crystal & space group & case & method & result \\
\hline
ScAl4N5 & I-4m2 & - & PBEsol & lattice parameter a 3.156 Å; unit-cell parameter c 22.44 Å \\
anticotunnite dilithium oxide & - & (001)-oriented surface, 14.6 Å film & rev-vdW-DF2 & IP 4.14 eV \\
trigonal ordered Zr$_{0.5}$Ti$_{0.5}$As & P-3m1 & (11-20)-oriented surface, 9.2 Å film & r2SCAN & density of states within about 0.2 eV of the Fermi energy 0.626 states/eV per atom \\
monoclinic ordered Mg$_{0.125}$Cd$_{0.375}$Zn$_{0.5}$O & Pm & substitutional S impurity at the O site (SO) (site 8 of 8), 1 in 16 & PBEsol & calculated widest gap in the density of states around E$_F$ 0.376 eV; calculated energy separation between the highest filled and lowest empty states 0.376 eV \\